With optB86b-vdW on r²SCAN geometries, we obtain for Cr impurity in diniobium nitride (space group P-31m) (rich limits set by the pure elements or spontaneous vacancies, ignoring other compounds) (remark: the same calculation in r2SCAN missed its lab check) an equilibrium activation energy of diffusion by Nb vacancies, from its most stable site (Nb-rich) of 5.76 eV and an equilibrium activation energy of diffusion by Nb vacancies, from its most stable site (N-rich) of 4.19 eV.